Calculated properties

| compound | symmetry | functional | density of states within about 0.2 eV of the Fermi level [states/eV per atom] |
|---|---|---|---|
| hexagonal tungsten ruthenium nitride WRuN2 | P6_3/mmc | DFT-LDA | 0.733 |